## elemental silicon, Cu_Si, net magnetization 0 μB (q = -1), 1 μB (q = -2)
r2SCAN results
remark: the spin is unsure; such barriers missed their lab check, and real ones can be far lower
classical electron capture barrier at charge -1 from the configuration coordinate diagram: 0.01 eV
Marcus activation energy for electron capture by the defect in charge state -1: 0.01 eV
Marcus barrier height for hole trapping at the defect with charge -2: 1.40 eV

## baddeleyite-type hafnium dioxide, V_O–F_O complex, O sites: CN = 3 to Hf, d_avg = 2.08 Å, and CN = 3 to Hf, d_avg = 2.08 Å, M = 0 μB (q = +3), 1 μB (q = +2)
HISS results
remark: the pair isn't bound at some charges; the host also self-traps holes; such barriers missed their lab check, and real ones can be far lower
classical hole capture barrier at charge +2 from the configuration coordinate diagram: 1.55 eV
Marcus barrier height for hole trapping at the defect with charge +2: 1.30 eV

## β-trisilicon tetranitride (P63/m, no. 176), Si_i, net magnetization 1 μB (q = -1), 0 μB (q = -2)
HISS results
remark: such barriers missed their lab check, and real ones can be far lower
classical electron capture barrier at charge -1 from the configuration coordinate diagram: 0.13 eV

## indium gallium zinc oxide (P2/m, no. 10), V_O–Ga_Zn complex, ordered-cation model, O site with local environment In×3, Zn×1, mean 2.12 Å, N↑ − N↓ equivalent to 0 μB at q = +3 and 1 μB at q = +2
HSE06 results
remark: one charge is never the lowest (negative U); the pair isn't bound at some charges; from an extrapolated curve; such barriers missed their lab check, and real ones can be far lower
classical electron capture barrier at charge +3 from the configuration coordinate diagram: 0.01 eV
Marcus activation energy for electron capture by the defect in charge state +3: 0.02 eV
Marcus barrier height for hole trapping at the defect with charge +2: 0.70 eV

## β-gallia, C_O, 3-fold Ga-coordinated O site, mean distance 1.91 Å, total magnetic moment 1 μB for q = +3 and 0 μB for q = +2, metastable configuration for q = +2
r2SCAN results
remark: it has rearranged away from the named sites; one charge is never the lowest (negative U); a lower electronic state was found; such barriers missed their lab check, and real ones can be far lower
classical electron capture barrier at charge +3 from the configuration coordinate diagram: 0.00 eV
Marcus activation energy for electron capture by the defect in charge state +3: 0.00 eV

## gallium mononitride, V_Ga–Sn_Ga complex, net magnetization 3 μB (q = +1), 2 μB (q = 0)
HISS results
remark: the spin is unsure; from an extrapolated curve; such barriers missed their lab check, and real ones can be far lower
classical electron capture barrier at charge +1 from the configuration coordinate diagram: 1.29 eV
classical hole capture barrier at charge 0 from the configuration coordinate diagram: 0.14 eV

## alpha-quartz silicon(IV) oxide (P3221, no. 154), Zn_Si, net magnetization 2 μB (q = +2), 1 μB (q = +1)
DD-r2SCAN results
remark: it has rearranged away from the named sites; the same atoms are lower as another defect; the spin is unsure; such barriers missed their lab check, and real ones can be far lower
classical hole capture barrier at charge +1 from the configuration coordinate diagram: 0.04 eV
Marcus barrier height for hole trapping at the defect with charge +1: 0.01 eV